Simulation summary

## HfPdO3 (11-20) [R-3, no. 148], 5.5 Å slab
r²SCAN results
remark: doubtful: the cells may differ in a second way, such as a distortion that only some of them made, so their differences needn't come from the stated change
ionization energy: 6.1 eV

## NiRuGe2 [Pmn2_1, no. 31]
PET-OMat-S (machine-learned potential) results
lowest optical phonon frequency at Γ (imaginary shown as negative): 95.74 cm^-1

## SnTiSrBaO6 [Pmmm, no. 47]
BLYP results
remark: doubtful: it includes the strain energy of another functional's geometry
formation energy referenced to the P4/mmm phases of Ba2TiSnO6 and Sr2TiSnO6: 3.645 meV atom⁻¹

## Ruddlesden–Popper potassium tetrafluoronickelate(II), Cu_Ni defect, substitution level 1/4
r²SCAN results
total magnetization of the cell: 1 Bohr magnetons
largest local magnetic moment (spin contribution): 1.723 Bohr magnetons